{"formula": "Pt(MeCp)Me3 adsorbed on bare TiN(100)", "case": "undissociated, 0.86 molecules/nm²", "xc": "vdW-DF2", "remark": "partly dissociated, with a bond stretched by over 18%", "shortest bond from adsorbate Pt to surface Ti [Å]": 2.42}
{"formula": "InGaZnO4", "sg": "P2/m", "case": "vanadium (V, which isn't a vacancy) on Ga's site, Ga and Zn ordered in rows, charge +1, spin 1/2, about Cs symmetry, nucleus: Ga with 4 O at 1.85 to 1.87 Å, 3.23 Å from the atom with the most spin", "xc": "r²SCAN on HSE06 geometries", "quadrupole coupling eQVzz/h of ⁶⁹Ga [MHz]": 6.64, "net spin on the atom (in its Voronoi cell) [electrons]": 0.000}